r²SCAN on r²SCAN+rVV10 geometries predicts that a surface N atom (bonded to N and Si; 0.6 Å above the adsorbate-free surface's top heavy atom) beside reacted O3 (split into O (on Si) and O2 (on N and Si)) on clean β-Si3N4(0001) slab (0.67 nm⁻² coverage) (remark: the surface is metastable, as it has a lower form; other products may be lower; less sure, as electrons probably drifted into a level that the hole pulls down) has a Bader charge on N in the core-hole state, including the charge of the hole of -0.86 e.

r²SCAN on r²SCAN+rVV10 geometries predicts that an N atom (in C3H11AlN; bonded to 3 C and Al) of reacted AlH3(NMe3) (split into C3H11AlN (on Cu) and H (on Cu)) on pristine copper (111) substrate (1.14 nm⁻² coverage) (remark: other products may be lower; the hole is probably overscreened in this small cell) has a Bader charge on N in the core-hole state, including the charge of the hole of -1.20 e and a number of electrons gained by the adsorbate on core-hole formation from Bader analysis, which overestimates the charge transfer of 0.60.

r²SCAN on r²SCAN+rVV10 geometries gives an N atom (in H3N2; bonded to H and N, and to 2 Mo of the surface) of the adsorbed product of the step N2H4 → NHNH2* + H* (N2H4 dissociates at a bond to H) on Mo(110) slab with a p(2×1) array of O adatoms in threefold-coordinated hollows (½ monolayer) (0.89 nm⁻² coverage) (remark: the product may have lower forms) a ground-state q_Bader(N) of -0.85 e, a Bader charge on N in the core-hole state, including the charge of the hole of -0.89 e and a number of electrons gained by the adsorbate on core-hole formation from Bader analysis, which overestimates the charge transfer of 0.58.

r²SCAN on r²SCAN+rVV10 geometries predicts that an N atom (bonded to 2 C and Hf, and to Hf of the surface; N-C 1.46 to 1.48 Å, N-Hf 2.34 Å, N-surface Hf 2.38 Å) of intact adsorbed HfCp(NMe2)3 on bare monoclinic HfO2(-111) (coverage 0.76 per nm²) has a ground-state q_Bader(N) of -1.28 e, a Bader charge on N in the core-hole state, including the charge of the hole of -1.20 e and a number of electrons gained by the adsorbate on core-hole formation from Bader analysis, which overestimates the charge transfer of 0.22.

r²SCAN on r²SCAN+rVV10 geometries gives an N atom (bonded to C and W) of intact adsorbed W(NtBu)2(NMe2)2 on bare α-Al2O3(0001) (coverage 0.73 per nm²) a ground-state q_Bader(N) of -1.06 e.

r2SCAN meta-GGA predicts that interstitial N next to interstitial N in wurtzite GaN (P63mc) (charge 0, atom: N with 4 Ga at 1.86 to 2.03 Å, 2.5 Å from the defect) has a N Bader charge q (ground state) of -1.59 e and a Bader charge difference Δq of N (defective minus pristine crystal) of 0.02 e.

r²SCAN on r²SCAN+rVV10 geometries predicts that an N atom (in C8H24N4Ta; bonded to 2 C and Ta, and to Ti of the surface; one of 2 alike) of reacted Ta(NMe2)5 (split into C8H24N4Ta (on Si and Ti) and C2H6N (on Ti)) on bare (001) surface of C54-TiSi2 (0.64 nm⁻² coverage) (remark: the thin slab distorts; the surface is metastable, as it has a lower form; other products may be lower) has a ground-state q_Bader(N) of -1.28 e, a Bader charge on N in the core-hole state, including the charge of the hole of -1.21 e and a number of electrons gained by the adsorbate on core-hole formation from Bader analysis, which overestimates the charge transfer of 0.65.

r²SCAN on r²SCAN+rVV10 geometries gives a surface N atom (bonded to 2 H and Al, and to Al of the adsorbate; donating 2 H bonds to N; level with the adsorbate-free surface's top heavy atom) beside the adsorbed product of the step N-H* + AlEt3 → N-AlEt2* + C2H6 on AlN (10-10) face with all top aluminum sites singly occupied by NH2 and all top nitrogen sites singly occupied by hydrogen (1.08 nm⁻² coverage) (remark: the product may have lower forms) a ground-state q_Bader(N) of -1.76 e and a Bader charge on N in the core-hole state, including the charge of the hole of -1.50 e.

r²SCAN on r²SCAN+rVV10 geometries predicts that an N atom (in C6H18N3Ti; bonded to 2 C and Ti, and to Ga of the surface) of the adsorbed product of the step O-H* + Ti(NMe2)4 → O-Ti(NMe2)3* + HNMe2 on amorphous InGaZnO4 with a surface OH density of 6.9 nm⁻² (0.86 nm⁻² coverage) (remark: one small patch, and a learned potential made the glass; the surface is metastable, as it has a lower form; the product may have lower forms) has a ground-state q_Bader(N) of -1.25 e, a Bader charge on N in the core-hole state, including the charge of the hole of -1.20 e and a number of electrons gained by the adsorbate on core-hole formation from Bader analysis, which overestimates the charge transfer of 0.27.

r²SCAN on r²SCAN+rVV10 geometries gives an N atom (bonded to 2 C and Hf; one of 2 alike) of intact adsorbed Hf(NMe2)4 on Ir(111) slab with a p(2×2) array of O adatoms in threefold fcc positions (¼ monolayer) (0.98 nm⁻² coverage) a ground-state q_Bader(N) of -1.29 e, a Bader charge on N in the core-hole state, including the charge of the hole of -1.19 e, a number of electrons gained by the adsorbate on core-hole formation from Bader analysis, which overestimates the charge transfer of 0.54 and a range of initial-state N 1s core-level shifts among like atoms (max − min) of 0.11 eV.

r2SCAN meta-GGA predicts that O on N's site next to interstitial H in Si2N2O (Cmc21) (charge 0) has a Q_N (Bader, single atom at r = 3.2 Å from the defect centre) of -2.30 e, a Q_Si (Bader, single atom at r = 3.4 Å from the defect centre) of 3.16 e, a Q_N (Bader, single atom at r = 3.4 Å from the defect centre) of -2.30 e, a Q_O (Bader, single atom at r = 3.5 Å from the defect centre) of -1.63 e, a Q_N (Bader, single atom at r = 3.7 Å from the defect centre) of -2.30 e and a Q_N (Bader, single atom at r = 3.8 Å from the defect centre) of -2.31 e.

r²SCAN on r²SCAN+rVV10 geometries predicts that an N atom (in C6H18HfN3; bonded to 2 C and Hf; accepting an H bond from O; one of 3 alike) of the adsorbed product of the step O-H* + Hf(NMe2)4 → O-Hf(NMe2)3* + HNMe2 on La2O3(0001) (hexagonal, hydroxylated, 10.0 OH/nm²) (0.83 nm⁻² coverage) (remark: one of several forms of this termination; the surface is metastable, as it has a lower form; the product may have lower forms; a little less sure, as it converged slowly) has a Bader charge on N in the core-hole state, including the charge of the hole of -1.21 e and a number of electrons gained by the adsorbate on core-hole formation from Bader analysis, which overestimates the charge transfer of 0.16.

r²SCAN on r²SCAN+rVV10 geometries predicts that an N atom (bonded to 2 C and Al) of intact adsorbed Al(NMe2)3 on NiAl(110) (clean surface) (1.08 nm⁻² coverage) (remark: the hole is probably overscreened in this small cell) has a Bader charge on N in the core-hole state, including the charge of the hole of -1.28 e and a number of electrons gained by the adsorbate on core-hole formation from Bader analysis, which overestimates the charge transfer of 0.45.

r²SCAN on r²SCAN+rVV10 geometries predicts that an N atom (in C4H12NSi; bonded to 2 C and Si) of the adsorbed product of the step Si-H* + SiH2(NEt2)2 → Si-SiH2(NEt2)* + HNEt2 on H–Si(100)(2×1) with one Si–H bond per dimer atom (0.85 nm⁻² coverage) (remark: the product may have lower forms) has a ground-state q_Bader(N) of -1.59 e, a Bader charge on N in the core-hole state, including the charge of the hole of -1.35 e and a number of electrons gained by the adsorbate on core-hole formation from Bader analysis, which overestimates the charge transfer of 0.60.

r²SCAN on r²SCAN+rVV10 geometries gives a surface N atom (bonded to 4 Ta, and to C of the adsorbate; 0.3 Å above the adsorbate-free surface's top heavy atom) beside intact adsorbed acetic acid on bare cubic TaN(100), distorted (coverage 0.65 per nm²) (remark: the thin slab distorts; the surface is metastable, as it has a lower form; at best metastable, as a reacted form is lower) a ground-state q_Bader(N) of -1.45 e and a Bader charge on N in the core-hole state, including the charge of the hole of -1.29 e.

r²SCAN (VASP) predicts that N on Si's site at the intrinsic stacking fault on (111) in SiC (F-43m) (charge +1) has a net atomic charge of N from Bader analysis, site nearest the fault plane of -0.6 e, a closest nitrogen–carbon contact at the position nearest the plane of the fault of 1.674 angstrom, an off-site shift Δr(N) at the site closest to the fault of 0.02 angstrom, a Bader charge on N in the bulk-like region far from the fault of -0.6 e, a smallest nitrogen–carbon separation well away from the fault of 1.682 angstrom and a distance of the N atom from its ideal site in the bulk-like region far from the fault of 0.00 angstrom.